Computed values

1. ordered Ta0.5Nb0.5N in P-6m2, #187, uniaxially strained by +3% along [11-20]: PBE density of states N(E) averaged over approximately EF ± 0.2 eV 0.075 states/eV per atom, strain-induced change in total energy 14.73 meV per atom, longitudinal stress in uniaxial tension (+) or compression (−) 14.29 GPa
2. NiSi in Pmmn, +3.6% uniaxial strain along [010], other dimensions held: PW91 density of states N(E) averaged over approximately EF ± 0.2 eV 0.299 states/eV per atom, Fermi velocity averaged over the Fermi surface 5.595 10⁵ m/s
3. Mg3S2Se in P3m1: PBEsol mean atomic volume 23.7 Å^3/atom
4. rhombohedral AgBiSe2 in R-3m, #166, uniaxially strained by +3% along [0001]: HSE06@PBE calculated direct band gap 1.377 eV